Computed values

Formula, System, Method, Remark, Secant permittivity along the film normal between ±1 MV/cm, "P_ind normal to the film (E = 1 MV/cm, stiffer sense) [μC cm⁻²]", "Stored energy density U (E = 1 MV/cm, out of plane, stiffer polarity) [J/cm³]"
Zr-substituted anatase TiO₂ (1 Zr on Ti sites per 8 formula units), "(101) film at +2% biaxial strain, space group P1, the ideal anatase cell's axes, single domain at 0 K and fixed strain", DFT (LDA), "the same calculation in r2SCAN+rVV10 missed its lab check; the cell is polar, so this may be a frozen ferroelectric's response", 45.8, 3.90, 1.93